DFT results

Calculations on MoSb [P-6m2, hexagonal] with PET-OMAD-S (machine-learned potential) yield a V/N of 19.1 Å³ per atom.